## [Ce(C3H2O4)3(H2O)2]³⁻(aq), distorted square antiprismatic, doublet, ligand bound by 6 carboxyl O; ligand, in any protonation state: malonate
B3LYP-D4/C-PCM with no outer waters results
shortest cerium–carboxyl oxygen bond length: 2.440 Å
longest bond distance between Ce and a carboxyl O of the ligand: 2.631 Å
r_min(Ce–O_water): 2.641 Å
longest Ce–OH2 bond length: 2.661 Å